Computed values

With r2SCAN, we obtain for MgHg2ZnSe4 (space group C2) (remark: doubtful: it includes the strain energy of another functional's geometry) an E − E(I-42m ordering) of -3.696 meV/atom.

Calculations on Cu₂InGaTe₄ (space group Amm2, orthorhombic) with PBEsol yield an E − E(I-42m ordering) of 7.243 meV/atom.

Calculations on CdHg₃S₄ (space group Amm2, orthorhombic) with HSE06 yield an E − E(I-42m ordering) of -0.389 meV/atom.

With SevenNet-l3i5 (machine-learned potential), we obtain for MgAgZn₂Se₄ (space group Ama2, orthorhombic) an E − E(I-42m ordering) of 2.752 meV/atom.